Calculated properties

| formula | symmetry | system | functional | remark | result |
|---|---|---|---|---|---|
| wurtzite gallium mononitride | P63mc | pair made of a F atom occupying a N lattice site and a Cd atom occupying a Ga lattice site | HSE06 | - | total magnetisation (charge state +1) 0 Bohr magnetons; total magnetisation (charge state -1) 0 Bohr magnetons |
| 4H-carborundum | - | pair made of a H interstitial defect and a vanadium atom occupying a Si lattice site | HSE06 | - | total magnetisation (charge state +2) 0 Bohr magnetons; total magnetisation (charge state +1) 1 Bohr magnetons; total magnetisation (charge state 0) 2 Bohr magnetons; total magnetisation (charge state -1) 1 Bohr magnetons; total magnetisation (charge state -2) 2 Bohr magnetons |
| monoclinic hafnium(IV) oxide | - | F interstitial defect | HSE06 | the host may rearrange around F_i(0); F_i can rearrange into a lower defect | total magnetisation (charge state 0) 1 Bohr magnetons |
| ordered Hf0.5Zr0.5O2 | Pc | pair made of a Sr atom occupying a Hf lattice site and a Mg atom occupying a Hf lattice site, ordered mixed crystal | HSE06 | - | total magnetisation (charge state 0) 0 Bohr magnetons; total magnetisation (charge state -4) 0 Bohr magnetons |
| alpha-aluminum(III) oxide | - | pair made of a Si atom occupying an Al lattice site and a C atom occupying an Al lattice site | HSE06 | - | total magnetisation (charge state +3) 1 Bohr magnetons; total magnetisation (charge state +2) 0 Bohr magnetons; total magnetisation (charge state +1) 1 Bohr magnetons; total magnetisation (charge state 0) 0 Bohr magnetons; total magnetisation (charge state -1) 1 Bohr magnetons |
| diamond cubic elemental silicon | - | pair made of a H interstitial defect and substitutional Au | HSE06 | another spin is within 0.1 eV | total magnetisation (charge state 0) 2 Bohr magnetons |
| baddeleyite (zirconium(IV) oxide) | - | pair made of a Ga atom occupying a Zr lattice site and a Cl atom occupying an O lattice site | HSE06 | - | total magnetisation (charge state 0) 0 Bohr magnetons; total magnetisation (charge state -2) 0 Bohr magnetons |
| alpha-quartz SiO2 | P3221 | S on O's site next to interstitial Na | HSE06 | S_O–Na_i(+3) may not be converged; the host may rearrange around S_O–Na_i(+3) | total magnetisation (charge state +3) 0 Bohr magnetons |